Calculated properties

formula & system & theory & remark & lowest principal value of the force dipole tensor at defect charge q = 0 (positive when it dilates the crystal) [eV] & middle principal value of the elastic dipole tensor P$_{ij}$ at q = 0 (positive = expands the crystal) [eV] & largest principal value of the elastic dipole tensor in charge state 0 (positive for lattice expansion) [eV] \\
\hline
cubic Y$_{2}$O$_{3}$ & O$_{i}$ center, ground-state configuration in each charge state & DD-r²SCAN & not checked against measurements & 1.9 & 7.8 & 11.5 \\